Computed values

Mn2Al5Ga (Cmmm)
functional: BLYP
net moment: 0.4 μB/atom

(100) tetragonal Sr₂NbO₄ surface (No. 139), 6.0 Å thick
functional: PBEsol
density of states within about 0.2 eV of the Fermi level: 0.505 states/eV per atom

cubic UGe₃ (No. 221)
functional: r2SCAN+SOC
density of states within about 0.2 eV of the Fermi level: 1.045 states/eV per atom
mean Fermi velocity: 2.693 10⁵ m/s

Hf2TiNi (P4/mmm), (110) surface, 11.0 Å film
functional: r2SCAN+rVV10
surface energy: 2.0 J/m2